DFT results

Q: What does PBE0@PBE give for GePtF6 (space group R-3m)?
A: The computed energy gap is 4.29 eV.